Formula; Case; Method; Remark; Result
gaseous In(MeCp)Me⁺; cation of: methyl(methylcyclopentadienyl)indium; ωB97M-V//ωB97X-D3(BJ); -; multiplicity of the electronic ground state 1
gaseous SeMe; -; ωB97M-V//PBE0-D3(BJ); -; ground-state spin multiplicity (2S+1) 2
gaseous TiF2⁻; anion of: titanium difluoride; ωB97M-V//ωB97X-D3(BJ); -; multiplicity of the electronic ground state 2
gaseous Ni(NH2)2⁻; anion of: diamidonickel; ωB97M-V//ωB97X-D3(BJ); a structure keeps a stray imaginary mode; multiplicity of the electronic ground state 2
gaseous SiMe(vinyl); name: methyl(vinyl)silicon; ωB97M-V//ωB97X-D3(BJ); -; multiplicity of the electronic ground state 1
gaseous Mo(CO)(NH3)⁻; anion of: ammine(carbonyl)molybdenum; ωB97M-V//ωB97X-D3(BJ); spin-contaminated; multiplicity of the electronic ground state 4
gaseous IrO2I⁻; anion of: iododioxoiridium; ωB97M-V//ωB97X-D3(BJ); -; multiplicity of the electronic ground state 2
gaseous Sn(SiH3)⁻; anion of: (silyl)tin; ωB97M-V//ωB97X-D3(BJ); -; multiplicity of the electronic ground state 3
gaseous C5Me5⁺; cation of: pentamethylcyclopentadienyl radical; ωB97M-V//ωB97X-D3(BJ); -; multiplicity of the electronic ground state 3
gaseous RuOF4; -; ωB97M-V//PBE0-D3(BJ); -; ground-state spin multiplicity (2S+1) 1
gaseous Co(C2H4)⁻; anion of: (ethylene)cobalt; ωB97M-V//ωB97X-D3(BJ); "a ground state's spin is unsure; spin-contaminated"; multiplicity of the electronic ground state 3
gaseous Zr(NEt2)2⁻; anion of: bis(diethylamido)zirconium; ωB97M-V//ωB97X-D3(BJ); -; multiplicity of the electronic ground state 2
gaseous Zn(CH2)(CH3); -; ωB97M-V//ωB97X-D3(BJ); -; ground-state spin multiplicity (2S+1) 2
gaseous OAc⁻; anion of: the neutral radical of the acetato ligand; ωB97M-V//ωB97X-D3(BJ); -; multiplicity of the electronic ground state 1
gaseous Zr(NH2)2(NMe2)⁺; cation of: diamido(dimethylamido)zirconium; ωB97M-V//ωB97X-D3(BJ); -; multiplicity of the electronic ground state 1
gaseous Mo(C4H6)⁺; cation of: (butadiene)molybdenum; ωB97M-V//ωB97X-D3(BJ); -; multiplicity of the electronic ground state 4
gaseous Ir(NH2)2⁻; anion of: diamidoiridium; ωB97M-V//ωB97X-D3(BJ); -; multiplicity of the electronic ground state 1
gaseous CoCp(CO)(NMe3); -; ωB97M-V//PBE0-D3(BJ); a ground state's spin is unsure; ground-state spin multiplicity (2S+1) 3
gaseous VS2⁻; anion of: vanadium disulfide; ωB97M-V//ωB97X-D3(BJ); -; multiplicity of the electronic ground state 3
gaseous Ta(SH)3; name: tris(sulfanyl)tantalum; ωB97M-V//ωB97X-D3(BJ); "a ground state's spin is unsure; the neutral has a lower form"; multiplicity of the electronic ground state 1
gaseous GaMe(hfac)⁻; anion of: (hexafluoroacetylacetonato)(methyl)gallium; ωB97M-V//ωB97X-D3(BJ); a ground state's spin is unsure; multiplicity of the electronic ground state 3
gaseous Ru(CH3)F4; -; ωB97M-V//ωB97X-D3(BJ); -; ground-state spin multiplicity (2S+1) 4
gaseous Rh(OH)3; name: trihydroxorhodium; ωB97M-V//ωB97X-D3(BJ); -; multiplicity of the electronic ground state 1
gaseous W(CH3CH(CH3)O)Cl4; -; ωB97M-V//ωB97X-D3(BJ); -; ground-state spin multiplicity (2S+1) 2
gaseous NbBr4⁺; cation of: niobium tetrabromide; ωB97M-V//ωB97X-D3(BJ); -; multiplicity of the electronic ground state 1
gaseous AsOBr2⁺; rearranged, cation of: dibromooxoarsenic; ωB97M-V//ωB97X-D3(BJ); -; multiplicity of the electronic ground state 1
gaseous BiF⁻; anion of: bismuth monofluoride; ωB97M-V//ωB97X-D3(BJ); -; multiplicity of the electronic ground state 2
gaseous MnBr(CO)5; -; ωB97M-V//PBE0-D3(BJ); -; ground-state spin multiplicity (2S+1) 1
gaseous Rh(NH2)(OAc)2; name: bis(acetato)(amido)rhodium; ωB97M-V//ωB97X-D3(BJ); -; multiplicity of the electronic ground state 1
gaseous Sc(MeCp)2⁺; cation of: bis(methylcyclopentadienyl)scandium; ωB97M-V//ωB97X-D3(BJ); -; multiplicity of the electronic ground state 1
gaseous IrO2Br⁻; anion of: bromodioxoiridium; ωB97M-V//ωB97X-D3(BJ); -; multiplicity of the electronic ground state 2
gaseous RuCp(CO)2⁻; anion of: dicarbonyl(cyclopentadienyl)ruthenium; ωB97M-V//ωB97X-D3(BJ); -; multiplicity of the electronic ground state 1